We ran r2SCAN meta-GGA on LaNiZn in P-62m and found that its formation energy is -0.35 eV per atom.

When TbFe4Al8 in I4/mmm is calculated with r2SCAN meta-GGA (remark: 4f moments left out), the magnetic moment is 0.54 μB per atom.

When a neutral N vacancy defect in Zr4GaN2 in Cmcm (at the N-rich extreme) is calculated with r2SCAN meta-GGA, the formation energy is 4.32 eV.

When Er2RhAl4Ge2 in I4/mmm is calculated with r2SCAN meta-GGA, the density is 6.82 g/cm³, the energy above competing phases is -40 meV/atom and the states at Fermi level is 0.21 per eV per atom.